Simulation summary

Task: estimate the hybrid DFT (HSE06) result for In₃Ga₅NAs₇ (space group #1) (remark: doubtful: it includes the strain energy of another functional's geometry).
Answer: mixing energy relative to Ga₈NAs₇ and In₈NAs₇ in the R3 structure 37.42 meV per atom